Calculated properties

Li2MnCrO4 (space group C2/c)
functional: a study of an altermagnet's splitting in HSE06 (with r2SCAN+U's k-mesh correction)
mean altermagnetic spin-splitting energy calculated with the HSE06 hybrid functional: 0.079 eV

ZnMn2Se4 (space group I-4)
functional: r²SCAN
largest atomic magnetic moment: 3.92 μ_B
saturation magnetization: 0.54 T
spin polarization ratio at the Fermi energy (absolute value): 100 %
lowest energy among non-FM spin configurations, referenced to FM: 96 meV per magnetic atom

LiNbRhGa (space group F-43m)
functional: r²SCAN
E_form: -0.57 eV atom⁻¹

RbNiO2 (space group C2/m)
functional: r²SCAN
E_form: -1.12 eV atom⁻¹